Computed values

Task: estimate the rev-vdW-DF2 result for adsorbed SiF(CH3)3 on Mo(110) (remark: this method missed its lab check on binding energies).
Answer: free energy of adsorption with harmonic vibrational contributions at 200 °C and 10 Pa 0.62 eV, free energy of adsorption with harmonic vibrational contributions at 300 °C and 10 Pa 0.85 eV and free energy of adsorption with harmonic vibrational contributions at 400 °C and 10 Pa 1.08 eV